Calculated properties

| Compound | Symmetry | Case | Theory | Remark | Density of states within about 0.2 eV of the Fermi level [states/eV per atom] |
|---|---|---|---|---|---|
| Ag3Cu2 | P4mm | (110) surface, 6.1 Å film | r2SCAN | doubtful | 0.244 |
| Ba4Ag2N (barium silver nitride) | - | (010)-cut slab, about 12 Å thick (on the ordered crystal's own axes) | GAM | - | 0.909 |
| LaZn2As2 | - | (10-11) film, about 10 Å thick (on the ordered crystal's own axes) | PBEsol | - | 0.418 |
| Ti2TaNi2Al5 | P4/mbm | (100) surface, 12.9 Å film | HSE06 | - | 0.323 |